Calculated properties

According to r2SCAN meta-GGA, CoF2 [Pa-3] (spins up-up-down-down) has a calculated lowest direct band-gap energy E_dir of 1.722 eV. At the HSE06 hybrid DFT level, Cd4Mg3S2Se5 [R3m] shows a calculated lowest direct band-gap energy E_dir of 1.266 eV. According to r2SCAN meta-GGA, La2LiO6Ru [P2_1/c] ((001) in-plane biaxial strain of +1.2%) has a total magnetic moment per atom of 0.30 Bohr magnetons per atom. At the WC level, F4NiRb2 [I4/mmm] (120-degree spiral spin configuration) shows a total magnetic moment per atom of 0.00 Bohr magnetons per atom. According to EAM (force field), Pd7Ta6 [R-3m] has an atomic volume of 17.0 A^3/atom. At the DFT (PBEsol) level, C4NbW2Zr [P2/m] shows a compression modulus of 333 GPa. At the HSE06 hybrid DFT level, ScPt5P [P4/mmm] (remark: without LO-TO splitting) shows an ω_max(Γ) of 355 cm⁻¹. At the r2SCAN meta-GGA level, Ru2Ta3 [R-3m] shows a density of states N(E) averaged over approximately E_F ± 0.2 eV of 0.884 states/eV per atom.